With PW91, we obtain for GeHfSiO6 (space group P1) (remark: doubtful: it includes the strain energy of another functional's geometry) an excess enthalpy over a mechanical mixture of C2 GeSi₂O₆ and C2 GeHf₂O₆ of 6.351 meV/atom.